First-principles data

At the r2SCAN level, Zr5Hg3 (space group P4/mmm) shows a free-carrier plasma energy without interband screening of 3.81 eV, a lowest principal unscreened plasma frequency of 2.68 eV, a position of the lowest plasmon resonance of 13.58 eV, a solar absorptivity of the opaque material of 42 %, a luminous transmittance T$_{lum}$ for a 10 nm thin film of 24 % and a width of the hyperbolic region of 0.00 eV.

At the r2SCAN level, tetragonal ZrCuGeSb (space group P4/nmm, tetragonal) shows a free-carrier plasma energy without interband screening of 2.92 eV, a lowest principal unscreened plasma frequency of 1.53 eV, a position of the lowest plasmon resonance of 16.85 eV, a solar absorptivity of the opaque material of 47 %, a luminous transmittance T$_{lum}$ for a 10 nm thin film of 23 % and a width of the hyperbolic region of 0.00 eV.

At the r2SCAN level, Mg3MoPd12 (space group P4/mmm) shows a free-carrier plasma energy without interband screening of 3.36 eV, a lowest principal unscreened plasma frequency of 2.47 eV, a negative of the ratio of the real to the imaginary part of the permittivity at 633 nm of 0.40, a solar absorptivity of the opaque material of 34 %, a luminous transmittance T$_{lum}$ for a 10 nm thin film of 20 % and a width of the hyperbolic region of 0.00 eV.

At the r2SCAN level, YScNi2 (space group Fm-3m) shows a free-carrier plasma energy without interband screening of 6.18 eV, a position of the lowest plasmon resonance of 12.66 eV, a negative of the ratio of the real to the imaginary part of the permittivity at 633 nm of 0.07, a solar absorptivity of the opaque material of 41 %, a luminous transmittance T$_{lum}$ for a 10 nm thin film of 40 % and a mean interband ε″ (800–2500 nm) of 12.

According to r2SCAN, MgRh4Ir (space group C2/m) has a free-carrier plasma energy without interband screening of 5.03 eV, a lowest principal unscreened plasma frequency of 3.84 eV, a negative of the ratio of the real to the imaginary part of the permittivity at 633 nm of 0.83, a solar absorptivity of the opaque material of 22 %, a luminous transmittance T$_{lum}$ for a 10 nm thin film of 14 % and a width of the hyperbolic region of 0.00 eV.

At the r2SCAN level, monoclinic Zr$_{2}$Ni$_{2}$Zn$_{3}$ intermetallic (space group C2/m, monoclinic) shows a free-carrier plasma energy without interband screening of 3.74 eV, a lowest principal unscreened plasma frequency of 2.95 eV, a position of the lowest plasmon resonance of 14.74 eV, a negative of the ratio of the real to the imaginary part of the permittivity at 633 nm of 0.15, a solar absorptivity of the opaque material of 42 % and a luminous transmittance T$_{lum}$ for a 10 nm thin film of 26 %.

According to r2SCAN, MgNi6As3P (space group P-6m2) has a free-carrier plasma energy without interband screening of 3.51 eV, a lowest principal unscreened plasma frequency of 3.11 eV, a position of the lowest plasmon resonance of 19.47 eV, a negative of the ratio of the real to the imaginary part of the permittivity at 633 nm of 0.06, a solar absorptivity of the opaque material of 43 % and a luminous transmittance T$_{lum}$ for a 10 nm thin film of 33 %.

According to r2SCAN, monoclinic Pd$_{5}$Ag$_{5}$Au$_{2}$ intermetallic (space group C2/m, monoclinic) has a free-carrier plasma energy without interband screening of 5.38 eV, a lowest principal unscreened plasma frequency of 5.02 eV, a negative of the ratio of the real to the imaginary part of the permittivity at 633 nm of 0.40, a solar absorptivity of the opaque material of 36 %, a luminous transmittance T$_{lum}$ for a 10 nm thin film of 29 % and a width of the hyperbolic region of 0.00 eV.

According to r2SCAN, IrGe4 (space group Ccce) has a free-carrier plasma energy without interband screening of 4.13 eV, a lowest principal unscreened plasma frequency of 2.93 eV, a solar absorptivity of the opaque material of 44 %, a luminous transmittance T$_{lum}$ for a 10 nm thin film of 20 % and a mean interband ε″ (800–2500 nm) of 26.

According to r²SCAN+rVV10, trigonal LaMg$_{2}$Bi$_{2}$ intermetallic (space group P-3m1, trigonal) has a free-carrier plasma energy without interband screening of 3.17 eV, a lowest principal unscreened plasma frequency of 1.15 eV, a position of the lowest plasmon resonance of 11.94 eV, a solar absorptivity of the opaque material of 60 %, a luminous transmittance T$_{lum}$ for a 10 nm thin film of 30 % and a width of the hyperbolic region of 0.48 eV.

According to r2SCAN, hexagonal CaLaPd$_{4}$Ge$_{2}$ (calcium lanthanum palladium germanide) (space group P-6m2, hexagonal) has a free-carrier plasma energy without interband screening of 5.50 eV, a lowest principal unscreened plasma frequency of 2.35 eV, a position of the lowest plasmon resonance of 11.99 eV, a negative of the ratio of the real to the imaginary part of the permittivity at 633 nm of 0.39, a solar absorptivity of the opaque material of 40 % and a luminous transmittance T$_{lum}$ for a 10 nm thin film of 50 %.

At the r2SCAN level, tetragonal Ba$_{2}$SrCaPd intermetallic (space group P4/mmm, tetragonal) shows a free-carrier plasma energy without interband screening of 2.59 eV, a lowest principal unscreened plasma frequency of 2.50 eV, a position of the lowest plasmon resonance of 5.03 eV, a negative of the ratio of the real to the imaginary part of the permittivity at 633 nm of 0.78, a solar absorptivity of the opaque material of 43 % and a luminous transmittance T$_{lum}$ for a 10 nm thin film of 57 %.

At the r2SCAN level, tetragonal V$_{3}$Mn$_{2}$Rh intermetallic (space group P4/mmm, tetragonal) shows a free-carrier plasma energy without interband screening of 4.38 eV, a lowest principal unscreened plasma frequency of 4.24 eV, a position of the lowest plasmon resonance of 11.90 eV, a negative of the ratio of the real to the imaginary part of the permittivity at 633 nm of 0.00, a solar absorptivity of the opaque material of 41 % and a luminous transmittance T$_{lum}$ for a 10 nm thin film of 22 %.

According to r2SCAN, trigonal Pt$_{2}$Zn$_{2}$Ga intermetallic (space group P-3m1, trigonal) has a free-carrier plasma energy without interband screening of 6.89 eV, a lowest principal unscreened plasma frequency of 6.02 eV, a position of the lowest plasmon resonance of 13.95 eV, a negative of the ratio of the real to the imaginary part of the permittivity at 633 nm of 0.92, a solar absorptivity of the opaque material of 30 % and a luminous transmittance T$_{lum}$ for a 10 nm thin film of 38 %.

At the r2SCAN level, Y4Ni3Ag (space group Pmm2) shows a free-carrier plasma energy without interband screening of 3.95 eV, a lowest principal unscreened plasma frequency of 2.55 eV, a position of the lowest plasmon resonance of 12.25 eV, a negative of the ratio of the real to the imaginary part of the permittivity at 633 nm of 0.15, a solar absorptivity of the opaque material of 39 % and a luminous transmittance T$_{lum}$ for a 10 nm thin film of 27 %.

According to r2SCAN, rhombohedral VPt$_{2}$Al$_{4}$ intermetallic (space group R-3m, rhombohedral) has a free-carrier plasma energy without interband screening of 4.71 eV, a lowest principal unscreened plasma frequency of 3.80 eV, a position of the lowest plasmon resonance of 18.98 eV, a solar absorptivity of the opaque material of 49 %, a luminous transmittance T$_{lum}$ for a 10 nm thin film of 38 % and a width of the hyperbolic region of 0.00 eV.